DFT results

Crystal  Symmetry  Method  Computed band gap [eV]
rhombohedral Bi₃SbSe₂Te₄  R3m, no. 160  DFT-LDA  0.42